Calculated properties

Compound	System	Theory	Remark	Result
NO adspecies on the Al termination of Al3Ta(110)	-	rev-vdW-DF2	-	shortest N-Al distance (adsorbate N, surface Al) 1.85 angstrom; shortest N-Ta distance (adsorbate N, surface Ta) 2.07 angstrom; shortest O-Al distance (adsorbate O, surface Al) 1.78 angstrom; internal N-O bond length of the adsorbate 1.46 angstrom
Mo(NMe2)4 adsorbed on amorphous Al2O3 with 7.2 OH per nm²	coverage 0.90 per nm², intact	r2SCAN+rVV10	one small patch, and a learned potential made the glass; the surface is metastable, as it has a lower form; at best metastable, as a reacted form is lower in r2SCAN+rVV10	shortest adsorbate–surface N–Al distance 1.99 angstrom; length of the shortest O-H···N H-bond, measured from the surface H atom to the acceptor 2.13 angstrom; largest change in Mo-N bond length on adsorption 0.235 angstrom; largest change in C-N bond length on adsorption 0.026 angstrom
HN(CH3)2 adsorbed on Al/Ir-terminated IrAl(110)	-	rev-vdW-DF2	-	shortest N-Al distance (adsorbate N, surface Al) 2.10 angstrom; internal C-N bond length of the adsorbate 1.48 angstrom
nitrogen adatom on the clean NiAl (110) surface	coverage 1.08 per nm²	r2SCAN+rVV10	a bond of the surface opens	shortest adsorbate–surface N–Al distance 1.94 angstrom; shortest adsorbate–surface N–Ni distance 1.86 angstrom
CH3N adsorbed on the Al-terminated (110) surface of γ-TiAl	-	rev-vdW-DF2	-	shortest N-Al distance (adsorbate N, surface Al) 2.08 angstrom; shortest N-Ti distance (adsorbate N, surface Ti) 2.10 angstrom; r_max(C–H), adsorbate-internal bonds 1.11 angstrom; internal C-N bond length of the adsorbate 1.49 angstrom
Me-amd adsorbed on Al-terminated θ-CuAl2(001) precovered with 10.9 Al per nm²	1.46 nm² cell, Me-amd: N,N'-dimethylacetamidinate	rev-vdW-DF2	-	shortest N-Al distance (adsorbate N, surface Al) 1.93 angstrom; r_max(C–N), adsorbate-internal bonds 1.47 angstrom; intramolecular C–C bond length of the adsorbed species 1.51 angstrom
pyridine (C5H5N) on the clean (111) surface of aluminum	coverage 0.91 per nm², intact	rev-vdW-DF2	-	shortest adsorbate–surface N–Al distance 2.07 angstrom
NH2(ads) on Al3Sc(111) with Al/Sc termination	-	rev-vdW-DF2	-	shortest N-Al distance (adsorbate N, surface Al) 1.96 angstrom; shortest N-Sc distance (adsorbate N, surface Sc) 2.23 angstrom; internal N-H bond length of the adsorbate 1.03 angstrom